hybrid DFT (HSE06) run on Li₄UO₅ (101) (I4/m), terminated by Li over O, from the bulk band edges finished: electron affinity χ = 2.03 eV
hybrid DFT (HSE06) run on β-BeO (001), terminated by BeO over BeO, from the bulk band edges finished: electron affinity χ = -0.84 eV [observed: BeO (P63mc): electron affinity = 1.5 eV]
hybrid DFT (HSE06) run on beta-ZnB₄O₇ (010), terminated by O over 2 B (out of B₂O₄), Zn, 4 O (out of B₂O₄) and 2 O, from the bulk band edges finished: electron affinity χ = -0.09 eV
hybrid DFT (HSE06) run on Ba₅Er₂Al₂ZrO₁₃ (0001) (P6₃/mmc), terminated by a half-occupied layer of BaO over Al, from the bulk band edges (remark: 4f levels left out) finished: electron affinity χ = 1.25 eV